Simulation summary

Crystal	Symmetry	Case	Method	Remark	Result
Ga3AlAs2Sb2	Pmm2	-	optPBE-vdW	-	frequency of the lowest Γ-point optical mode (negative values denote imaginary frequencies) 47.70 cm-1
tetragonal Ir5Ni	P4/mmm, #123	under biaxial strain of -1% in the (110) plane	SevenNet-0 (machine-learned potential)	-	frequency of the lowest Γ-point optical mode (negative values denote imaginary frequencies) 43.88 cm-1
tetragonal ordered HgS0.5Te0.5	P-4m2, #115	under biaxial strain of +1% in the (001) plane	DFT (r2SCAN)	-	frequency of the lowest Γ-point optical mode (negative values denote imaginary frequencies) 14.84 cm-1
cubic Ca6ZrSe8	Fm-3m, #225	at 1 GPa	DFT (r2SCAN)	-	frequency of the lowest Γ-point optical mode (negative values denote imaginary frequencies) 78.61 cm-1; average high-frequency dielectric constant 5.419; static refractive index n(0) averaged over directions 2.328; linear birefringence (e-ray index minus o-ray index) 0.000
CoSi2	I4/mcm	at 1.5 GPa	DFT (r2SCAN)	-	frequency of the lowest Γ-point optical mode (negative values denote imaginary frequencies) 180.8 cm-1
Nb6C2ON3	Cm	-1.2% biaxial strain in the (001) plane	DFT (PBEsol)	-	frequency of the lowest Γ-point optical mode (negative values denote imaginary frequencies) 184.8 cm-1
Ti2Sn	I4/mmm	-	N12	-	frequency of the lowest Γ-point optical mode (negative values denote imaginary frequencies) 197.9 cm-1
hexagonal ZrVP	P-62m, #189	-	MACE-MPA-0 (machine-learned potential)	-	frequency of the lowest Γ-point optical mode (negative values denote imaginary frequencies) 154.8 cm-1
Ni2Al	Fd-3m	-	SevenNet-0 (machine-learned potential)	-	frequency of the lowest Γ-point optical mode (negative values denote imaginary frequencies) -82.23 cm-1
trigonal BaScPd2Ga2	P-3m1, #164	-	PET-MAD-S 1.6 (machine-learned potential)	-	frequency of the lowest Γ-point optical mode (negative values denote imaginary frequencies) 57.69 cm-1
tetragonal TaAu	P4/nmm, #129	+2.4% [100] uniaxial strain, lateral dimensions fixed	DFT (PBEsol)	-	frequency of the lowest Γ-point optical mode (negative values denote imaginary frequencies) 41.70 cm-1
hexagonal Sc3CoAl3Ge2	P-62m, #189	under biaxial strain of +1.5% in the (10-10) plane	DFT (PBEsol)	-	frequency of the lowest Γ-point optical mode (negative values denote imaginary frequencies) 163.9 cm-1
Al4PAs2Sb	I-42m	+3% uniaxial strain along [100]	DFT (r2SCAN)	-	frequency of the lowest Γ-point optical mode (negative values denote imaginary frequencies) 98.27 cm-1; directionally averaged lattice thermal conductivity κ_L at room temperature 39.03 W/(m K); lattice thermal conductivity perpendicular to the c axis at room temperature 40.08 W/(m K); phonon thermal conductivity along the c-axis at room temperature 36.92 W/(m K); mean κ_lat of the monoisotopic crystal at room temperature 39.58 W/(m K)
Pb2SnF8	C2/m	-	SevenNet-0 (machine-learned potential)	-	frequency of the lowest Γ-point optical mode (negative values denote imaginary frequencies) 53.86 cm-1
PbCd3Se3Te	Pmm2	+1.5% biaxial strain in the (010) plane	DFT (r2SCAN)	-	frequency of the lowest Γ-point optical mode (negative values denote imaginary frequencies) 23.46 cm-1; average high-frequency dielectric constant 6.810; static refractive index n(0) averaged over directions 2.610
orthorhombic Al5Sn	Cmmm, #65	-	DFT (PBEsol)	-	frequency of the lowest Γ-point optical mode (negative values denote imaginary frequencies) 39.01 cm-1; electron-phonon interaction constant lambda 0.702; electron mean free path at room temperature 10.56 nm
tetragonal Zr2As	I4/mmm, #139	in the unit cell of Ti2As	hybrid DFT (HSE06)	-	frequency of the lowest Γ-point optical mode (negative values denote imaginary frequencies) 122.5 cm-1
rhombohedral CdHg6Se5Te2	R3m, #160	-	SevenNet-l3i5 (machine-learned potential)	-	frequency of the lowest Γ-point optical mode (negative values denote imaginary frequencies) 13.49 cm-1
monoclinic Nb8Ni3Ru	C2/m, #12	(001)-plane biaxial strain: -3%, cell clamped out of plane	PET-OMAD-S (machine-learned potential)	-	frequency of the lowest Γ-point optical mode (negative values denote imaginary frequencies) 62.35 cm-1
CsLiMnTe2	I-4m2	-0.8% biaxial strain in the (001) plane	DFT (PBEsol)	not the ground state	frequency of the lowest Γ-point optical mode (negative values denote imaginary frequencies) 53.82 cm-1
KInSe2	P-3m1	-	r2SCAN+D3(BJ)	-	frequency of the lowest Γ-point optical mode (negative values denote imaginary frequencies) 92.06 cm-1; average high-frequency dielectric constant 5.963; static refractive index n(0) averaged over directions 2.442
cubic KAg3TiSe4	P-43m, #215	-	r2SCAN+D3(BJ)-ATM	-	frequency of the lowest Γ-point optical mode (negative values denote imaginary frequencies) 30.90 cm-1; average high-frequency dielectric constant 5.199; static refractive index n(0) averaged over directions 2.280; linear birefringence (e-ray index minus o-ray index) 0.000
YLuV2Se8	I-4	+1.5% biaxial strain in the (001) plane	PET-MAD-S 1.6 (machine-learned potential)	-	frequency of the lowest Γ-point optical mode (negative values denote imaginary frequencies) 53.69 cm-1
AlGaSnI6	R3	+1% uniaxial strain along [1-100], other dimensions held	r2SCAN+D3(BJ)	-	frequency of the lowest Γ-point optical mode (negative values denote imaginary frequencies) 22.35 cm-1
tetragonal BAl4As4Sb	I-4m2, #119	-	vdW-DF2	-	frequency of the lowest Γ-point optical mode (negative values denote imaginary frequencies) 59.72 cm-1
C16 Zr2Ni	I4/mcm, #140	[110] axis strained uniaxially by +1.5%	EAM (force field)	-	frequency of the lowest Γ-point optical mode (negative values denote imaginary frequencies) 96.81 cm-1
ScSnSbTe4	R3m	-2% uniaxial strain along [0001]	r2SCAN+rVV10	-	frequency of the lowest Γ-point optical mode (negative values denote imaginary frequencies) 34.91 cm-1
tetragonal InCuHgSiS4	I-4, #82	in the unit cell of AgCuHgSiS4	DFT (r2SCAN)	-	frequency of the lowest Γ-point optical mode (negative values denote imaginary frequencies) -53.51 cm-1
cubic Ni6BSn2	Fm-3m, #225	-	GAM	-	frequency of the lowest Γ-point optical mode (negative values denote imaginary frequencies) 95.94 cm-1
trigonal Ta2Si	P-3m1, #164	-	hybrid DFT (HSE06)	-	frequency of the lowest Γ-point optical mode (negative values denote imaginary frequencies) 116.2 cm-1
BaIn2PbO6	R-3	-	MACE-MPA-0 (machine-learned potential)	-	frequency of the lowest Γ-point optical mode (negative values denote imaginary frequencies) 54.20 cm-1
monoclinic Y4GaN5	C2/m, #12	-	PET-OMat-S (machine-learned potential)	-	frequency of the lowest Γ-point optical mode (negative values denote imaginary frequencies) -127.0 cm-1